DFT results

Compound & Symmetry & Method & Refractive index at long wavelengths & Electronic permittivity & Refractive index at 589 nm & Birefringence at long wavelengths & Birefringence at 589 nm & Abbe number \\
\hline
Rb$_2$CuMgCl$_5$ & Cmc2$_1$, orthorhombic & r²SCAN+rVV10 shifted to the HSE06 gap & 1.67 & 2.78 & 1.69 & 0.022 & 0.025 & 45 \\